DFT results

We ran LAK with a full core hole on r2SCAN geometries on an O atom (neighbours Zn at 1.95 Å (which has 4 O), In at 2.09 Å (5 O), In at 2.15 Å (6 O), Zn at 2.31 Å (5 O)) in amorphous mixed oxide of indium, gallium and zinc in the atomic proportions 1:1:4 (defect-free, melt-quenched sample 1, broadened by 1 eV, energy scale aligned to the experimental peak of ZnO) (remark: such values missed their lab check; a learned potential made the glass) and found that its onset of the O K-edge absorption (where the cross-section reaches 0.25 Mb) is 531.78 eV, its centroid of the O K-edge absorption (over 528 to 548 eV) is 538.23 eV, its peak energy of the O K-edge absorption (1st of 4 peaks) is 534.1 eV, its peak energy of the O K-edge absorption (2nd of 4 peaks) is 536.0 eV, its peak energy of the O K-edge absorption (3rd of 4 peaks) is 543.9 eV and its peak energy of the O K-edge absorption (4th of 4 peaks) is 547.0 eV.
We ran r2SCAN + Boltzmann transport with a constant mean free path on Co4SnSb12 (space group Im-3) (r2SCAN structure) (remark: this method missed its lab check; the bands' parts of the mean Hall coefficient nearly cancel, so unequal scattering could change even its sign) and found that its apparent carrier density from the size of the mean Hall coefficient at 295 K is 1.51 ×10²² cm⁻³ and its Hall mobility at 295 K per nm of mean free path is 1.52 cm²/(V s).
When the reaction Si-F + NH3 → Si-NH2 + HF of one molecule with one Si-F bond in Si36F8O68 model of FSG (SiOF) containing 7 atom % F (at one 1.58 Å bond picked for a low product, with the attacked Si bonded to 1 F and 3 O, and the leaving F to 1 Si, at the transition state) is calculated with r2SCAN+rVV10 (remark: the glass is a bond-switching model), the imaginary wavenumber with the rest of the glass held still is 222 cm-1, the distance from the attacked Si to the leaving F is 2.40 Å, the distance from the attacked Si to the molecule's N is 1.80 Å, the distance from the molecule's N to the transferred H is 1.09 Å and the distance from the leaving F to the transferred H is 1.45 Å.
When the reaction Hf(NMe2)2* + 2 F* → Hf vacancy + HfF2(NMe2)2(g) at a top Hf atom (originally bonded to 5 F and 1 O) on amorphous HfO2 with 6.7×10¹⁴ F atoms/cm² (1.19 nm² surface cell) is calculated with ωB97M-V//r2SCAN+rVV10 (remark: not checked against measurements; one patch of a glass that a learned potential made; the surface is metastable, as it has a lower form), the desorption energy of the etch product is 5.25 eV.
When the band of the antisymmetric stretch of H bonded to two Si (one mode per cell) at the reacting site after the step H* + H* → H2(g) (with both atoms from the first of two neighbouring top atoms that aren't dimerised (SiH-H and SiH-H); each site atom also has an outer H) on H-covered Ge(001)-2×1, with its top layer of Si (cell area 2.6 nm²) is calculated with rev-vdW-DF2 (remark: not checked against measurements; the product may have lower forms), the infrared intensity (per cell, field normal to the surface) is 1.4 km/mol.
When the reaction Si-O + H2O → Si-OH + H-O of one molecule with one Si-O bond in porous organosilicate glass (SiCOH) with two methyl groups to three Si (modelled as Si27C18O45H54) (at one 1.63 Å bond picked as typical, with the attacked Si bonded to 3 O and 1 C, and the leaving O to 2 Si at an angle of 133° to the bond) is calculated with r2SCAN+rVV10 (remark: the glass is a bond-switching model), the zero-point correction to the energy of the molecule beside the bond before it reacts (relative to the free gas and the empty glass) is 0.09 eV, the zero-point correction to the transition-state energy (relative to the free gas and the empty glass) is 0.00 eV and the zero-point correction to the reaction energy (from the free gas and the empty glass) is 0.11 eV.
We ran PBE0-D3(BJ)/SMD//B3LYP-D4 on the aqueous-phase oxidation of the germanium–silicon bond in GeH2(SiH3)-SiH3 (a model cluster for SiGe) using H2O2 as the oxidant along with NH3 (3 additional explicit water molecules, 1 M preassociated etchant, stepwise oxidation) (remark: this method missed its lab check; the change with temperature is unreliable; the vibrations don't confirm a saddle; ωB97M-V's barriers for Ge and SiGe are far above those from measured etch rates) and found that its log10 of the Eyring rate per bond in s⁻¹ (80 °C, 1 mol/L of preassociated etchant) is -1.1.
When Bi3Se4 (space group R-3m) (after r2SCAN structural relaxation) is calculated with r2SCAN + SOC + Boltzmann transport with a constant mean free path (remark: the same calculation in r2SCAN missed its lab check; without dispersion, so weakly bound layers or chains may lie too far apart; so anisotropic that a polycrystal's value can lie far from the mean), the ordinary weak-field Hall coefficient at 295 K (negative if electron-like) (field along a) is -11.4 ×10⁻¹⁰ m³/C, the ordinary weak-field Hall coefficient at 295 K (negative if electron-like) (field along c) is 0.198 ×10⁻¹⁰ m³/C and the ordinary weak-field Hall coefficient at 295 K (negative if electron-like) (averaged over directions) is -7.53 ×10⁻¹⁰ m³/C.
When atomic Cl adsorbed on clean Ir(111) (surface coverage 0.98 /nm²) is calculated with RPBE (remark: the same calculation in r2SCAN+rVV10 missed its lab check), the adsorption energy (negative if bound) is -2.57 eV and the adsorption energy (against half a free Cl2 molecule) is -1.27 eV.
We ran HSE06 on r2SCAN geometries on an O atom (neighbours Zn at 1.85 Å (which has 3 O), In at 2.08 Å (6 O), In at 2.12 Å (5 O); 2.79 Å from the defect) at interstitial H (charge 0; as H on metal; nearest metals Zn at 1.7 Å, Ga at 2.0 Å, Zn at 3.3 Å, Zn at 3.7 Å and In at 3.7 Å) in low-density a-InGaZnO4 model with ρ = 4.75 g·cm⁻³ (remark: a learned potential made the glass; the structure isn't a minimum in HSE06; this form is never the stable one in HSE06) and found that its net s spin on the atom (in its PAW sphere) is 0.003 electrons and its net p spin on the atom (in its PAW sphere) is 0.097 electrons.
We ran DLPNO-CCSD(T)/CBS//B3LYP-D4 plus ωB97M-V/SMD solvation on the oxidation of the silicon model compound SiH2(SiH3)–H at the Si–H bond with HO2⁻ in water (3 extra explicit H2O, [etchant] = 1 M, multistep oxidation pathway) (remark: this method missed its lab check) and found that its Gibbs energy barrier at 25 °C (largest rise from the reactants or any minimum reached first) is 70.5 kJ/mol and its log10 of the Eyring rate per bond in s⁻¹ (25 °C, 1 mol/L of etchant) is 0.4.
We ran r2SCAN+rVV10//rev-vdW-DF2 on AlBrCl* → AlCl* + Br* on the Al-terminated Al3Ti(110) surface (remark: the same calculation in rev-vdW-DF2 missed its lab check) and found that its activation barrier from the adsorbed reactant is 0.32 eV.
When a Ga atom (neighbours O at 1.87, 1.88 and 1.89 Å; H at 1.56 Å; nearest metal Ga at 2.97 Å; 1.56 Å from the defect) at an O vacancy holding two H (charge +1; as two H on metals; the missing O was bonded to 1 In, 1 Ga and 2 Zn; nearest metals Ga at 1.7 Å, Zn at 1.9 Å, Zn at 2.3 Å, In at 2.8 Å and Zn at 3.5 Å) in amorphous mixed oxide of indium, gallium and zinc in the atomic proportions 1:3:2 is calculated with HSE06 on r2SCAN geometries (remark: a learned potential made the glass; this method's Ga and In couplings were 30 to 70% too small in two measured radicals; the isotropic part lacks core polarization; this form is never the stable one in HSE06), the isotropic ⁶⁹Ga hyperfine coupling is 78.8 MHz, the principal ⁶⁹Ga hyperfine value (smallest in size) is 73.7 MHz, the principal ⁶⁹Ga hyperfine value (middle in size) is 75.1 MHz and the principal ⁶⁹Ga hyperfine value (largest in size) is 87.7 MHz.
We ran DD-PBE0 on substitutional hydrogen on an oxygen site, H_O, in amorphous indium gallium zinc oxide (In:Ga:Zn = 2:1:2) (remark: a learned potential made the glass; not checked against measurements) and found that its standard deviation over sites of the reaction energy per H of filling the vacancy from H2 gas (charge 0 when empty and +1 when filled, Fermi level at the conduction band minimum) is 0.25 eV and its standard deviation over sites of the reaction energy per H of filling the vacancy from H2 gas (charge +2 when empty and +1 when filled, Fermi level at the conduction band minimum) is 0.54 eV.
We ran DFT (LDA) on the rutile phase of TiO2 ((100) film at -1% biaxial strain, space group Pnnm, the ideal rutile cell's axes) (remark: the same calculation in PBEsol on the r2SCAN+rVV10 structure missed its lab check) and found that its optical permittivity along a is 7.45, its optical permittivity along b is 7.29 and its optical permittivity along c is 8.84.
We ran transition-state theory on optB88-vdW//r2SCAN+rVV10 on the reaction C6H9* + H2 → hexyne + H* at a full inhibitor layer of 3-hexyne (bound by hexyne → C6H9* + ½ H2; 3.4 per nm²) on bare W(110) surface (surface cell area 1.48 nm², p = 10 Pa) (remark: r2SCAN+rVV10 missed its lab check on layers' densities and losses; a barrierless path may exist; a higher saddle may lie on the way; the saddle may be that of another motion) and found that its Arrhenius activation energy of the reaction from the adsorbed state (250 °C) is 0.75 eV, its log10 of the rate constant of the reaction from the adsorbed state in s⁻¹ (250 °C) is 5.9, its log10 of the reverse rate constant in s⁻¹ (250 °C) is 0.2 and its log10 of the reaction probability per collision (250 °C) is -21.6.
We ran r2SCAN-D4//ωB97X-D3(BJ) on the gas-phase dissociative electron attachment e⁻ + Mo(EtCp)(CO)2 → Mo(EtCp)(CO)⁻ + CO (remark: not checked against measurements; a ground state's spin is unsure) and found that its thermochemical threshold energy at 0 K is 1.48 eV.
We ran r2SCAN+rVV10//PBE0-D3(BJ) on the gas-phase reaction cyclo[CH(CH(CH3)2)CH2CH2CH(CH3)CH2CH2] → cyclo[CH(CH3)CH2CH2CH(CHCH3)CH2CH2] + CH3 (remark: not checked against measurements) and found that its reaction enthalpy at 298 K is 319.8 kJ/mol.
We ran optB88-vdW//r2SCAN+rVV10 on the reaction [C2H3O2]* + MoCl5 → Cl* + [C2H3O2]MoCl4* at a full inhibitor layer of acetic acid (bound by AcOH → C2H3O2* + ½ H2; 5.6 per nm²) on clean (100) surface of TiN (1.78 nm² supercell) (remark: not checked against measurements; its electronic state is in doubt) and found that its reaction energy (from the separated reactants to the adsorbed products) is -1.27 eV.
When interstitial Si in InAl7N8 (space group Cm) (an ordered alloy) is calculated with DFT-r2SCAN (remark: the guest may have taken a host atom's site), the distance from the Si atom to its nearest neighbour, N (charge +4) is 1.74 Å.
We ran r2SCAN+rVV10 on a 6-atom W cluster on Cu(111) (unreacted with the surface) (remark: this method missed its lab check; a larger cell may hold a lower, longer shape; rests on an intact structure that is metastable against reacting with the surface) and found that its energy of the heaped or upright form less the flat-lying form is -0.52 eV.
When palladium interstitial in amorphous TiN (relaxed from the largest voids, site-averaged) is calculated with PBEsol on r2SCAN geometries (remark: the same calculation in r2SCAN missed its lab check; a learned potential made the glass; the glass settled further at some sites; single hops understate the barrier to diffusion), the barrier of the easiest single hop is 2.28 eV and the solution energy at the easiest hop's saddle (against bulk Pd) is 2.11 eV.
When S at the (11-24)[1-100] symmetric tilt grain boundary in hcp Ru (substituting for Ru 1.2 Å from the boundary plane, one solute atom per 0.65 nm²) is calculated with DFT-r2SCAN (remark: this method missed its lab check), the segregation energy from a substitutional site in bulk Ru (negative if bound) is -2.32 eV.
We ran optB88-vdW//rev-vdW-DF2 on the reaction RuO4* → RuO3* + O* on Al-terminated RuAl(100) precovered with 4.7 C2H5 per nm² (surface cell area 1.07 nm²) (remark: the same calculation in rev-vdW-DF2 missed its lab check on clean surfaces' barriers; the layer rearranges into a higher form than its reference, and a lower one may exist; only an estimate, as no saddle converged) and found that its activation barrier from the adsorbed reactant is 0.18 eV, its energy of the transition state relative to the gas-phase reactant is -6.30 eV and its energy of the transition state less that on the clean surface, both relative to the gas is 1.28 eV.
When a single F atom adsorbed on a suspended 2H-MoSe2 monolayer is calculated with r2SCAN+rVV10 (remark: such values missed their lab check), the transition level above valence band (+1/0) is 0.20 eV, the transition level below conduction band (+1/0) is 1.37 eV, the transition level relative to the vacuum level (+1/0) is -5.38 eV, the transition level above valence band (0/-1) is 0.71 eV, the transition level below conduction band (0/-1) is 0.86 eV and the transition level relative to the vacuum level (0/-1) is -4.87 eV.
We ran scalar-relativistic r2SCAN on an isolated pair of neutral La and Lu atoms (lowest electronic state found, relative to the separate atoms) (remark: not checked against measurements; r2SCAN's free La atom has a configuration that isn't the lowest in CCSD(T)) and found that its interaction energy (1.8 Å apart) is 9.140 eV, its interaction energy (2 Å apart) is 3.071 eV, its interaction energy (2.2 Å apart) is 0.183 eV, its interaction energy (2.4 Å apart) is -1.064 eV and its interaction energy (2.6 Å apart) is -1.657 eV.
We ran harmonic transition-state theory on optB88-vdW//rev-vdW-DF2 on CH3N* → CH3* + N* on the Si/Ti-terminated C54-TiSi2(131) surface (lattice parameters a < b < c) (remark: the same calculation in rev-vdW-DF2 missed its lab check on barriers) and found that its log10 of the forward rate constant in s⁻¹ (200 °C) is -1.5, its log10 of the forward rate constant in s⁻¹ (300 °C) is 1.1, its log10 of the forward rate constant in s⁻¹ (400 °C) is 3.0 and its log10 of the backward rate constant in s⁻¹ (300 °C, per site at unit coverages) is -1.5.
When an O atom (bonded to 4 In; 2.82 Å from the defect) at interstitial H (charge +1; as a hydroxyl; nearest metals Ga at 2.4 Å, In at 2.6 Å, In at 2.6 Å, Zn at 2.7 Å and In at 2.8 Å) in amorphous In-Ga-Zn oxide (In:Ga:Zn = 3:1:2) is calculated with LAK on r2SCAN geometries (remark: such values missed their lab check; a learned potential made the glass), the quadrupole coupling C_Q of ¹⁷O is 2.70 MHz.
When the gas-phase reaction CrBr4 → CrBr3 + Br is calculated with PBE0-D3(BJ), the Cr-Br distance to the leaving ligand in the reactant is 2.248 Å, the total Wiberg-Mayer bond order to the leaving ligand is 1.00, the relaxed force constant of the bond that breaks is 225 N/m, the Bader charge on the leaving ligand in the reactant is -0.38 e and the electronic dissociation energy to unrelaxed fragments is 212 kJ/mol.
When the bond-breaking step MoBr4* → MoBr3* + Br* on bromine-precovered molybdenum (110), 5.3 Br nm⁻² (surface cell area 1.12 nm²) is calculated with harmonic transition-state theory on rev-vdW-DF2 (remark: this method missed its lab check on clean surfaces' barriers; it may split as it lands; the barrier may be too high, as the path starts above the reactants' lowest state; no saddle, and the path may rise further), the log10 of the forward rate constant in s⁻¹ (200 °C) is 8.0, the log10 of the forward rate constant in s⁻¹ (300 °C) is 8.8 and the log10 of the forward rate constant in s⁻¹ (400 °C) is 9.4.
We ran rev-vdW-DF2 on the reaction SiCl* + H* → HCl* + Si* on Co/Si-terminated CoSi(100) precovered with 16.2 Si per nm² (1.17 nm² cell) (remark: this method missed its lab check on clean surfaces' barriers; the surface itself rearranges; the layer rearranges into a lower form than its reference; an adsorbed state may be short-lived; the barrier may be far too high, as the path may not begin at the reactant's lowest pose; the layer is metastable) and found that its activation barrier from the separately adsorbed reactants is 2.34 eV.
We ran r2SCAN+rVV10 on the reaction O-Ru(C5H5)* + H2O → O-Ru(OH)* + CpH (co-reactant's ligand exchange; following O-H* + RuCp2 → O-Ru(C5H5)* + CpH; the grafted Ru is bonded to one O and one OH of the surface) on α-cristobalite SiO2(101) with 4.9 single silanols per nm² (1.63 nm² cell) (remark: not checked against measurements) and found that its adsorption energy before reaction (negative if bound) is -0.99 eV, its reaction energy (from the separated reactants to the separated products) is 2.32 eV, its reaction energy (from the separated reactants to the adsorbed products, before desorption) is -0.05 eV and its desorption energy of the gaseous product is 2.36 eV.